{"compound": "gold–mercury neutral-atom pair in isolation", "system": "lowest electronic state found, head-on collision, by centre-of-mass energy", "method": "scalar-relativistic ωB97M-V", "remark": "not checked against measurements", "distance of closest approach at 1000 eV [Å]": 0.798, "distance of closest approach at 3000 eV [Å]": 0.599}
{"compound": "Ru(0001) surface with a 1/4 ML p(2×2) oxygen adlayer in hcp hollow sites", "system": "C atom (bonded to 3 H and In; one of 3 alike) of intact adsorbed InMe3, coverage 0.99 per nm²", "method": "PBEsol ΔSCF on r2SCAN+rVV10 geometries", "remark": "not checked against measurements; at best metastable, as a reacted form is lower", "C 1s binding energy shift with respect to C bound to 3 H and one In in gaseous trimethylindium after addition of the adsorbate-free substrate's work function [eV]": -1.55}
{"compound": "Al0.75Sc0.25N (wurtzite), Ga content 8.33% of cation sites", "system": "(0001) film at -2% biaxial strain, one quasi-random Al32Sc12Ga4N48 cell", "method": "DFT-PBEsol", "remark": "not checked against measurements", "ε_11^S (static, ⊥ c)": 9.53, "clamped static relative permittivity along the c axis": 11.68}
{"compound": "hydroxylated m-ZrO2(-111) slab carrying 4.5 bridging OH per nm²", "system": "bis(ethylcyclopentadienyl)ruthenium adsorbed on a full inhibitor layer of (dimethylamino)trimethylsilane (bound by SiMe3(NMe2) + H* → SiC3H9* + C2H7N; 3.0 per nm²), less one molecule per cell,, 1.33 nm² cell", "method": "r2SCAN+rVV10", "shortest C–Zr distance between the molecule and the surface (C in the molecule, Zr in the surface) [Å]": 3.19, "z(Ru, precursor) − z(top heavy atom, undisturbed layer) [Å]": 0.5, "Bader net charge of the adsorbate [e]": 0.03}
{"compound": "ZrCl4 adsorbed on GaN(0001), with NH2 on three in four of the top Ga atoms and NH3 on the rest", "system": "coverage 0.95 per nm², intact", "method": "r2SCAN+rVV10", "remark": "not checked against measurements; the slab has an unscreened polarization field", "energy of adsorption, negative when adsorption is favorable [eV]": -1.69}
{"compound": "Si44N62H26 model of a-SiN:H with 20% hydrogen content", "system": "reaction Si-N + H2S → Si-SH + H-N of one molecule with one Si-N bond, at one 1.79 Å bond picked for a low transition state, with the attacked Si bonded to 1 H and 3 N, and the leaving N to 1 H and 2 Si at angles of 119° and 126° to the bond", "method": "r2SCAN+rVV10", "remark": "this method missed its lab check on reaction energies; the glass is a bond-switching model; includes a lasting rearrangement of the glass", "ΔG of reaction at 25 °C, 1 bar per gas [eV]": 0.21, "ΔG of reaction at 400 °C, 1 bar per gas [eV]": 0.83, "ΔG of reaction at 900 °C, 1 bar per gas [eV]": 1.62}
{"compound": "w-ZnO(10-10) (wurtzite) following HBr adsorption on the clean surface to θ = 3.0 nm⁻²", "system": "1.34 nm² cell", "method": "r2SCAN+rVV10", "Q_Bader (mean, before modification) of surface Zn that ends up bonded to 1 added Br [e]": 1.24, "mean net atomic charge (Bader) after modification, surface Zn with 1 added Br neighbours [e]": 1.24, "average initial length of the Zn–O back bonds left unbroken by the modification, for surface Zn atoms that bond to 1 added Br [Å]": 1.888, "⟨d(Zn–O)⟩ of the intact back bonds after modification for surface Zn bonded to 1 of the added Br atoms [Å]": 1.974}
{"compound": "N vacancy near the interface of Si3N4 on the polar faces of Al0.25Ga0.75N", "system": "4.0 Å into the amorphous Si3N4 from interface 2, the N face, (000-1), of Al0.25Ga0.75N against Si3N4, at a site bonded to 3 Si, Fermi level at the VBM of Al0.25Ga0.75N, against N2 molecules", "method": "HISS", "remark": "one site in one model; not checked against measurements", "defect formation energy in charge state +2 [eV]": -3.03, "defect formation energy in charge state +1 [eV]": -1.07, "defect formation energy in charge state 0 [eV]": 3.23}
{"compound": "bare α-Al2O3(0001)", "system": "ordered monolayer of the carboxylic acid C3H6O2 (R-COOH → RCOO* + H*, R = ethyl, H* on a surface anion)", "method": "rev-vdW-DF2", "remark": "not checked against measurements; a small difference, which magnifies errors; at one density or more, a surface atom has sunk, which raises the work function, and another form may be as low", "energy change per molecule added on taking the packing density from 2.56 to 3.41 per nm² (negative if energy is released) [eV]": -2.6, "energy change per molecule added on taking the packing density from 3.41 to 5.11 per nm² (negative if energy is released) [eV]": -2.1}
{"compound": "the gas-phase dissociative electron attachment e⁻ + MoF4(OH) → MoF4⁻ + OH", "method": "CCSD(T)//ωB97X-D3(BJ)", "remark": "not checked against measurements; some of this molecule's thresholds have a large triples correction", "thermochemical threshold E_th(0 K) [eV]": 0.87}
{"compound": "anion dissociation (TaCl4I⁻ → TaCl3I⁻ + Cl, gas phase)", "method": "ωB97M-V//ωB97X-D3(BJ)", "remark": "not checked against measurements", "0 K dissociation energy [eV]": 4.25}
{"compound": "amorphous indium-gallium oxide (2:1 In:Ga)", "system": "In atom (bonded to 5 O at 2.08 to 2.33 Å), defect-free, quenched sample 1", "method": "HSE06 on r2SCAN geometries", "remark": "such values missed their lab check, which had only other elements; a learned potential made the glass", "quadrupole coupling constant C_Q of ¹¹⁵In [MHz]": -230}
{"compound": "amorphous In-Ga-Zn oxide (In:Ga:Zn = 2:3:1)", "system": "O atom (bonded to 1 In, 1 Ga and 1 Zn; 2.84 Å from the defect) at an O vacancy holding one H (charge -1; as H on metal; the missing O was bonded to 2 In, 1 Ga and 1 Zn; nearest metals In at 1.5 Å, In at 1.8 Å, In at 2.6 Å, In at 2.8 Å and Ga at 3.4 Å)", "method": "DFT-r2SCAN", "remark": "not checked against measurements; a learned potential made the glass; metals trap two of the electrons, and in HSE06 such forms are almost never as stable as charge +1; without the cell's charged background, about 0.2 eV higher per unit of positive charge; with the core hole its sign may differ", "initial-state O 1s core-level binding energy shift relative to the O average in the defect-free film [eV]": -0.05, "O 1s binding energy shift in the initial-state approximation, relative to the same atom without the defect [eV]": -0.07}
{"compound": "am-SiO2 with a surface concentration of 4.1 Si-CH3 moieties per nm²", "system": "O atom (in a molecule with no bond to the surface; bonded to C; accepting an H bond from O) of intact adsorbed hexafluoroacetylacetone (enol), coverage 0.69 per nm²", "method": "PBEsol ΔSCF on r2SCAN+rVV10 geometries", "remark": "its lab check passed, but had no case like this; one small patch, and a learned potential made the glass; at best metastable, as a reacted form is lower", "O 1s binding energy (referenced to the vacuum level of the adsorbate-free surface, calibrated to one measured line) [eV]": 537.39, "ΔBE(O 1s) vs. the substrate peak [eV]": 0.08}
{"compound": "the reaction MoO2(C2H5)Cl* → MoO2Cl* + C2H5* on Mo(110)", "method": "optB88-vdW//rev-vdW-DF2", "remark": "the same calculation in rev-vdW-DF2 missed its lab check; the barrier may be too low, as DFT didn't follow the whole path; an earlier saddle may be higher", "intrinsic activation energy of the surface step, from the adsorbed reactant [eV]": 0.35}
{"compound": "monoclinic GaAl7N8", "space_group": "Cm, #8", "system": "substitutional Ni impurity at the Al site (NiAl), an ordered alloy, on the 2a site with 4 N neighbours at a mean 1.90 Å", "method": "r2SCAN with HSE06 band edges", "remark": "less sure for a partly filled d or f shell; a charge may not be stable; the host's gap may be too narrow; this method missed its lab check", "(+2/+1) double donor level above the valence band [eV]": 0.07, "(+2/+1) double donor level below the conduction band [eV]": 5.15}
{"compound": "[Pt(C3H4N2)(H2O)3]²⁺ in aqueous solution", "system": "square planar, singlet, ligand bound by 1 ring N, protonated at ring N; ligand, in any protonation state: imidazole", "method": "ωB97M-V/SMD//B3LYP-D4 with no outer waters", "IAO charge on Pt [e]": 0.92, "intrinsic atomic orbital charge on the imidazole ligand [e]": 0.36, "average IAO charge per water ligand [e]": 0.24, "max q_IAO(H) [e]": 0.458}
{"compound": "pristine Co(0001)", "system": "reaction Ru(tmm)(CO)3 → C7H5O3Ru* + H* (by C-H scission; Ru(tmm)(CO)3 = tricarbonyl(trimethylenemethane)ruthenium) at a full inhibitor layer of (dimethylamino)trimethylsilane (bound by SiMe3(NMe2) → SiC5H14N* + ½ H2; 2.0 per nm²), less one molecule per cell,, 1.47 nm² cell", "method": "r2SCAN+rVV10", "remark": "not checked against measurements; no path to this product was searched", "E(adsorbed products) − E(separated reactants) [eV]": -3.00}
{"compound": "the reaction SiF2I* → SiF2* + I* on Si-terminated NbSi2(10-12)", "method": "RPBE//rev-vdW-DF2", "intrinsic activation energy of the surface step, from the adsorbed reactant [eV]": 0.13}
{"compound": "Al(C2H5)2Br(a) → Al(C2H5)Br(a) + C2H5(a) at the Al-terminated Al3Ta(110) surface", "method": "optB88-vdW//rev-vdW-DF2", "remark": "this method puts whole depositions too far uphill", "reaction energy with each species adsorbed separately [eV]": 0.22}
{"compound": "low-density amorphous InGaZnO4 (5.24 g/cm³)", "system": "In atom (bonded to 5 O; 3.33 Å from the defect) at interstitial H (charge -1; as a hydroxyl; nearest metals Ga at 2.4 Å, Zn at 2.8 Å, In at 2.9 Å, Ga at 3.0 Å and Ga at 3.2 Å)", "method": "LAK on r2SCAN geometries", "remark": "such values missed their lab check, which had only other elements; a learned potential made the glass; it may ionize in a larger cell; metals trap two of the electrons, and in HSE06 such forms are almost never as stable as charge +1; includes a lasting rearrangement of the glass", "quadrupole coupling constant C_Q of ¹¹⁵In [MHz]": 206}
{"compound": "gas-phase electron-impact dissociative ionization TaO(OH) + e⁻ → OH⁺ + TaO + 2e⁻", "method": "CCSD(T)//ωB97X-D3(BJ)", "remark": "not checked against measurements", "thermochemical threshold E_th(0 K) [eV]": 17.90}
{"compound": "vitreous Na2Si2O5", "system": "reaction Si-O + H2O → Si-OH + H-O of one molecule with one Si-O bond, at one 1.67 Å bond picked for a low product, with the attacked Si bonded to 4 O, and the leaving O to 2 Si and 1 Na at angles of 92° and 150° to the bond", "method": "r2SCAN+rVV10", "remark": "this method missed its lab check on reaction energies; a learned potential made the glass; other bonds change too; the search is unsure in glasses with a metal", "energy of reaction from the separated gas molecule and glass, negative when energetically favored [eV]": -1.45}
{"compound": "alpha-beryllium monoxide", "system": "300 K, relaxation-time approximation", "method": "r2SCAN + Boltzmann transport (3- and 4-phonon and isotope scattering)", "MFP below which phonons contribute 10% of the lattice thermal conductivity [nm]": 54, "MFP below which phonons contribute 50% of the lattice thermal conductivity [nm]": 88, "MFP below which phonons contribute 90% of the lattice thermal conductivity [nm]": 950}